HSE06 gives PbIn2Cl6 (No. 146) (remark: doubtful: it includes the strain energy of another functional's geometry) a formation energy per atom of -1.13 eV/atom. optB86b-vdW predicts that ZnCd2MgO4 (No. 160) (remark: doubtful: it includes the strain energy of another functional's geometry) has a formation energy per atom of -1.62 eV/atom. PET-OMat-S (machine-learned potential) predicts that HfRuIrAl (F-43m) has a formation energy per atom of -0.95 eV/atom. HSE06 predicts that Rb2SiF2Cl4 (No. 12) has a formation energy per atom of -2.19 eV/atom. PBEsol gives ScCsS2 (No. 15) a formation energy per atom of -1.64 eV/atom. TM gives Ba2P (No. 225) a formation energy per atom of -0.88 eV/atom. HSE06 gives V3TiC4 (No. 25) a formation energy per atom of -0.08 eV/atom. PBEsol predicts that Al4NP2As (Cm) has a formation energy per atom of -0.60 eV/atom. HSE06 predicts that Ru2N (No. 194) has a formation energy per atom of 0.48 eV/atom. HSE06 gives MoAs2 (No. 187) a formation energy per atom of -0.25 eV/atom. HSE06 predicts that Nb4Ti (No. 12) has a formation energy per atom of 0.02 eV/atom. HSE06 predicts that Zr5S2Se6Te2 (No. 156) (remark: doubtful: it includes the strain energy of another functional's geometry) has a formation energy per atom of -1.47 eV/atom. r2SCAN+D3(BJ)-ATM predicts that ZnLiPO4 (No. 82) (remark: doubtful: it includes the strain energy of another functional's geometry) has a formation energy per atom of -2.34 eV/atom. PET-MAD-S 1.6 (machine-learned potential) predicts that GaNbBr6 (No. 148) has a formation energy per atom of -1.02 eV/atom. r2SCAN predicts that Zn3NiMg2 (No. 166) has a formation energy per atom of -0.25 eV/atom. r2SCAN predicts that PbFCl-type LaSF has a formation energy per atom of -3.49 eV/atom. r2SCAN gives K4SeTe (No. 166) a formation energy per atom of -1.25 eV/atom. r2SCAN+SOC predicts that AuRhHf2 (No. 123) has a formation energy per atom of -0.67 eV/atom. MS-PBEl gives InPt2Sc (No. 123) a formation energy per atom of -0.91 eV/atom. MACE-MPA-0+D3(BJ) (machine-learned potential) gives W4Se5STe2 (No. 1) a formation energy per atom of -0.49 eV/atom. LDA predicts that In3Sc2YSe6 (No. 12) (remark: doubtful: it includes the strain energy of another functional's geometry) has a formation energy per atom of -1.20 eV/atom. SevenNet-0 (machine-learned potential) gives Zr3NbGa2N2 (P3m1) a formation energy per atom of -1.04 eV/atom. HSE06 gives AgCd3Ba2Ge4 (No. 21) a formation energy per atom of -0.40 eV/atom. PBEsol predicts that AgRb3Te (No. 176) has a formation energy per atom of -0.51 eV/atom. HSE06 predicts that VNb4ZrN6 (No. 146) has a formation energy per atom of -1.31 eV/atom. MS-B86bl predicts that In4PAs2Sb (No. 115) has a formation energy per atom of -0.18 eV/atom. SevenNet-l3i5 (machine-learned potential) predicts that AgLi3Y2Ba2 (No. 107) (remark: doubtful: it relaxed to a cell whose proportions differ from the given one's by over 8%) has a formation energy per atom of 0.07 eV/atom. HSE06 predicts that AlGa2NSb2 (No. 44) has a formation energy per atom of -0.17 eV/atom. HSE06 gives CuAuCaGe2 (No. 119) (remark: doubtful: it includes the strain energy of another functional's geometry) a formation energy per atom of -0.41 eV/atom. RPA@r2SCAN predicts that RhW (No. 123) has a formation energy per atom of -0.14 eV/atom. PBEsol predicts that LuAlSi (I41md) has a formation energy per atom of -0.51 eV/atom. HSE06 gives LaKO2 (No. 194) (remark: doubtful: it includes the strain energy of another functional's geometry) a formation energy per atom of -2.74 eV/atom.